DFT results

Ag2YBiTe4 (P2/m)
functional: r²SCAN
mean bond length between the Ag site and its 6 nearest neighbours: 3.054 Å

Ag2BiSbSe4 (P2/m, monoclinic)
functional: HSE
mean bond length between the Ag site and its 6 nearest neighbours: 2.888 Å